Calculated properties

O vacancy plus H close to the interface between monoclinic-phase HfO2(001) and amorphous SiO2, at a depth of 0.7 Å in monoclinic HfO2 from interface 1 by DFT-HSE06 (remark: one site in one model; shallow levels aren't counted; the passivant doesn't stay bonded at the defect; includes a wider rearrangement of the stack; its rebonding leaves an atom further out short of a bond; its depth differs with its charge) -> stable charge with the Fermi level at the VBM of monoclinic HfO2 3 e, stable charge with the Fermi level at the CBM of monoclinic HfO2 -1 e